Calculations on a Zn atom (neighbours O at 1.84, 1.93 and 1.95 Å; nearest metal In at 3.05 Å; 2.24 Å from the defect) at an O vacancy (charge +2; the missing O was bonded to 2 In, 1 Ga and 1 Zn; nearest metals Zn at 2.2 Å, In at 2.5 Å, In at 2.6 Å, Ga at 3.0 Å and Ga at 3.3 Å) in amorphous InGaZnO4 of low density (5.53 g/cm³) with LAK on r²SCAN geometries (remark: such values missed their lab check; a learned potential made the glass; includes a lasting rearrangement of the glass) yield a C_Q(⁶⁷Zn) of 48.5 MHz and an electric-field-gradient (EFG) asymmetry η of 0.57.
With DFT (r2SCAN), we obtain for a Zn atom (bonded to 4 O; 3.62 Å from the defect) at an O vacancy (charge +2; the missing O was bonded to 3 In and 1 Zn; nearest metals Zn at 1.7 Å, In at 2.6 Å, In at 2.7 Å, In at 2.8 Å and Zn at 3.2 Å) in amorphous In-Zn oxide (In:Zn = 1:3) (remark: such values missed their lab check; a learned potential made the glass; includes a lasting rearrangement of the glass) a C_Q(⁶⁷Zn) of 17.3 MHz and an electric-field-gradient (EFG) asymmetry η of 0.86.
With DFT (r2SCAN), we obtain for a Zn atom (bonded to 4 O; 2.90 Å from the defect) at interstitial H (charge -1; as a hydroxyl; nearest metals Zn at 2.3 Å, Zn at 2.5 Å, In at 2.8 Å, In at 2.8 Å and Zn at 2.9 Å) in amorphous In-Ga-Zn-O (In:Ga:Zn = 3:1:2) (remark: such values missed their lab check; a learned potential made the glass; it may ionize in a larger cell; metals trap two of the electrons, and in HSE06 such forms are almost never as stable as charge +1) a C_Q(⁶⁷Zn) of -14.5 MHz and an electric-field-gradient (EFG) asymmetry η of 0.84.
With DFT (r2SCAN), we obtain for a Zn atom (bonded to 3 O at 1.86 to 2.01 Å) in amorphous In-Ga-Zn-O (In:Ga:Zn = 1:3:6) (undefected host, quenched structure no. 1) (remark: such values missed their lab check; a learned potential made the glass) a C_Q(⁶⁷Zn) of 45.1 MHz and an electric-field-gradient (EFG) asymmetry η of 0.59.